Simulation summary

Compound & Space group & Method & Shear modulus [GPa] & Elastic modulus (E) [GPa] \\
\hline
bismuth iodate sulfate (Bi(IO3)(SO4)) & P2_1/c & r²SCAN & 23 & 59 \\